formula & symmetry & case & experimental value & theory & remark & result \\
\hline
beta-CW & - & - & band gap = 0 eV (cubic, a metal, no gap) & HSE06 & - & calculated energy band gap 0.00 eV \\
FeMn$_5$ & Cmmm & - & - & LDA & doubtful: it includes the strain energy of another functional's geometry & formation enthalpy 0.00 eV atom⁻¹ \\
W3MoSe8 & P-6m2 & -2.4% biaxial strain in the (0001) plane & - & rVV10 & - & mean atomic volume 20.6 Å³ per atom \\
SnSr$_4$Te$_5$ & R$\bar{3}$m & - & - & r2SCAN & - & effective mass of electrons 0.30 m_e \\
HfMnAuRh & F-43m & - & - & PBEsol+SOC & - & net spin moment 1.10 μB/atom \\
RbCsZnO2 & I4mm & - & - & SevenNet-l3i5 (machine-learned potential) & - & B$_0$ 20 GPa \\
FeNaO$_6$Pb$_2$ & R3 & - & - & MACE-MPA-0 (machine-learned potential) & - & lowest q = 0 optical phonon frequency ν$_{opt}$ (minus sign if imaginary) 94.67 cm⁻¹ \\
BaTa2O6 & P-31m & - & - & LDA & - & formation enthalpy -3.31 eV atom⁻¹ \\
Cd2AlPO2 & Cmc21 & - & - & r²SCAN+D3(BJ) & doubtful & one-third of the trace of the high-frequency dielectric tensor 6.233; static refractive index n(0) averaged over directions 2.497 \\
SrY2O4 & Fd-3m & - & - & HSE06 & - & maximum phonon frequency at Γ (simulation cell) 567.3 cm⁻¹ \\
BaCuGe$_2$Ru & I$\bar{4}$m2 & - & - & HSE06 & without LO-TO splitting & ω$_{max}$(Γ) 253 cm⁻¹ \\
Si$_4$Ti$_3$Zr & Pm & - & - & PBEsol & - & lowest q = 0 optical phonon frequency ν$_{opt}$ (minus sign if imaginary) 159.2 cm⁻¹; λ$_{ep}$ 0.122; electron mean free path at 300 K 15.11 nm \\